DFT results

| Formula | Case | Functional | Remark | Result |
|---|---|---|---|---|
| I_Nb in NbSi2(10-12) (Si-terminated, site depth 0.7 Å) | I shifts off the site during geometry optimization | rev-vdW-DF2 | a host atom moved far off its site | height of I above the clean surface's top atoms 0.97 Å; displacement of I from the lattice site 2.03 Å; distance from I to the nearest Si 2.75 Å; distance from I to the nearest Nb 2.99 Å; Bader charge of I -0.34 e; largest displacement of a host atom 1.38 Å |
| I in place of one Si atom in the top plane of the Si-terminated CoSi2(111) surface | I relaxes off the site | rev-vdW-DF2 | - | height of I above the clean surface's top atoms 0.95 Å; displacement of I from the lattice site 0.95 Å; distance from I to the nearest Co 2.65 Å; Bader charge of I -0.14 e; largest displacement of a host atom 0.09 Å |
| single iodine solute atom on a substitutional site 5.4 Å below the (100) surface of copper | - | rev-vdW-DF2 | - | height of I above the clean surface's top atoms -5.24 Å; displacement of I from the lattice site 0.11 Å; distance from I to the nearest Cu 2.64 Å; Bader charge of I -0.10 e; largest displacement of a host atom 0.26 Å |
| I in place of one Al atom in the top plane of the Al-terminated Al3Ta(110) surface | I relaxes off the site | rev-vdW-DF2 | - | height of I above the clean surface's top atoms 1.57 Å; displacement of I from the lattice site 2.09 Å; distance from I to the nearest Al 2.61 Å; distance from I to the nearest Ta 3.10 Å; Bader charge of I -0.65 e; largest displacement of a host atom 0.24 Å |
| I in place of one Pd atom 4.5 Å below the Pd(111) surface | - | rev-vdW-DF2 | - | height of I above the clean surface's top atoms -4.40 Å; displacement of I from the lattice site 0.11 Å; distance from I to the nearest Pd 2.78 Å; Bader charge of I 0.41 e; largest displacement of a host atom 0.12 Å |
| single iodine solute atom on a substitutional site 4.0 Å below the (110) surface of rhodium | - | rev-vdW-DF2 | - | height of I above the clean surface's top atoms -3.92 Å; displacement of I from the lattice site 0.04 Å; distance from I to the nearest Rh 2.72 Å; Bader charge of I 0.38 e; largest displacement of a host atom 0.22 Å |
| I in place of one Ti atom 4.5 Å below the Ti(0001) surface | - | rev-vdW-DF2 | magnetic, but relaxed without spin | height of I above the clean surface's top atoms -4.45 Å; displacement of I from the lattice site 0.08 Å; distance from I to the nearest Ti 2.94 Å; Bader charge of I -1.27 e; largest displacement of a host atom 0.13 Å |
| iodine substituting for a single silicon atom 3.5 Å beneath the nickel-terminated (100) surface of delta-Ni2Si | lattice constants ordered b < a < c, iodine displaced from the site upon relaxation | rev-vdW-DF2 | a host atom moved far off its site | height of I above the clean surface's top atoms -2.42 Å; displacement of I from the lattice site 1.11 Å; distance from I to the nearest Ni 2.46 Å; Bader charge of I 0.10 e; largest displacement of a host atom 1.44 Å |
| I in place of one Ir atom in the top plane of the stepped Ir(211) surface | I relaxes off the site | rev-vdW-DF2 | metastable, as the impurity lies lower away from the site | height of I above the clean surface's top atoms 1.03 Å; displacement of I from the lattice site 1.69 Å; distance from I to the nearest Ir 2.67 Å; Bader charge of I 0.04 e; largest displacement of a host atom 0.07 Å |